Simulation summary

Calculations on Ag₃WO₃F₃ [R3, no. 146] with r²SCAN yield a computed smallest direct gap of 2.358 eV. Calculations on molybdenum dinitride (MoN₂) [P6₃/mmc, no. 194] (+2.4% uniaxial strain along [11-20], other dimensions held) with DD-RSH-CAM yield a computed smallest direct gap of 1.322 eV.